DFT results

1. [Fe(C10H12N2O8)]²⁻ dissolved in water, octahedral, quintet, ligand bound by 2 amine N and 4 carboxyl O; ligand, in any protonation state: ethylenediaminetetraacetate: B3LYP-D4/C-PCM with 12 explicit outer waters dav(Fe–O_carboxyl) 2.114 angstrom, average distance from iron to the coordinated amino nitrogen 2.267 angstrom, number of hydrogen bonds donated to outer-sphere water molecules 0.00, nHB accepted from outer-shell waters 11
2. aqueous [Fe(C2H4NO2)(OH)(H2O)3], octahedral, quintet, ligand bound by 1 amine N and 1 carboxyl O; ligand, in any protonation state: glycinate: B3LYP-D4/C-PCM with 12 explicit outer waters dav(Fe–O_carboxyl) 2.138 angstrom, average distance from iron to the coordinated amino nitrogen 2.219 angstrom, Fe–O(H) bond length (avg.) 2.020 angstrom, mean Fe–O(water) bond distance 2.249 angstrom, number of hydrogen bonds donated to outer-sphere water molecules 7, nHB accepted from outer-shell waters 6